K2TaNbO6 in No. 123
functional: DFT-LDA
remark: doubtful: it includes the strain energy of another functional's geometry
heat of formation: -2.93 eV per atom

MgZn2O3 in No. 156
functional: DFT (PBEsol)
heat of formation: -1.87 eV per atom

Ce2TaPO8 in No. 8
functional: DFT (PBE)
heat of formation: -2.76 eV per atom

Sr2InTaO6 in No. 87
functional: LAK
remark: doubtful: it includes the strain energy of another functional's geometry
heat of formation: -3.06 eV per atom